tetragonal La2Ni3Ga4Al (P-4m2) by r2SCAN -> PDOS(EF) of lanthanum 5d orbitals per eV per atom of La 0.76, PDOS(EF) of lanthanum 4f orbitals per eV per atom of La 0.076, PDOS(EF) of nickel 3d orbitals per eV per atom of Ni 0.61, PDOS(EF) of gallium 4s orbitals per eV per atom of Ga 0.030, PDOS(EF) of gallium 4p orbitals per eV per atom of Ga 0.53, PDOS(EF) of aluminum 3p orbitals per eV per atom of Al 0.24
KNiCl3 (P63cm) by r²SCAN+U -> valence-band hole effective mass within the ab plane 11 m₀, hole mass parallel to the c-axis 6.2 m₀
orthorhombic VRh5Ga4 (Cmmm) by r2SCAN -> g(EF) 0.42 per eV per atom
hexagonal Cs2CeGe3O9 (P63/m) by r²SCAN shifted to the HSE06 gap -> ordinary-ray index of refraction at a wavelength of 589 nm 1.74, n (E ∥ c, λ = 589 nm) 1.79
monoclinic PdTi4S8 (C2/m) by r2SCAN -> C_abs/V of a small sphere in water (400–700 nm) 16 μm²/μm³, C_abs/V of a small sphere in water (700–1350 nm) 7.7 μm²/μm³
tetragonal La5Ni2Ag (I4/mcm) by r2SCAN -> mean Bader basin volume V_Bader of La 27.5 Å^3, mean Bader basin volume V_Bader of Ni 24.0 Å^3, mean Bader basin volume V_Bader of Ag 34.6 Å^3
tetragonal TiPd5Sb (P4/mmm) by r2SCAN -> total DOS at the Fermi energy calculated with SOC 0.36 per eV per atom
orthorhombic AgPtPS2 (Cmc21) by r2SCAN -> bulk modulus B0 110 GPa